Calculated properties

formula & symmetry & system & functional & remark & work function [eV] \\
\hline
PtNi₃ & C2/m, monoclinic & (010) slab, film thickness 5.2 Å & DFT-PBEsol & - & 4.8 \\
Sc₃Sb₂S & P3̄m1, trigonal & (112̄0) slab, film thickness 5.9 Å & HISS & - & 3.9 \\
TaW6 & I4/mmm & (100) surface, 4.8 Å film & DFT-PBEsol & - & 4.2 \\
ScTi₂PtN & I4/mcm, tetragonal & (100) slab, film thickness 5.7 Å & r2SCAN+SOC & - & 3.0 \\
Ti₂InN & R3m, rhombohedral & (112̄0) slab, film thickness 7.6 Å & DFT (LDA) & - & 3.7 \\
Sr₂Ca₂Mg & I4/mmm, tetragonal & (110) slab, film thickness 11.7 Å & r2SCAN+SOC & - & 2.7 \\
Ca₂Mg₃Ir & P6₃/mmc, hexagonal & (101̄0) slab, film thickness 15.3 Å & DFT-r2SCAN & - & 2.9 \\
V2FePt3 & Cmmm & (010) surface, 17.0 Å film & DFT-r2SCAN & not the ground state; doubtful: the cells may be in different spin or electronic states, so their differences needn't come from the stated change & 4.7 \\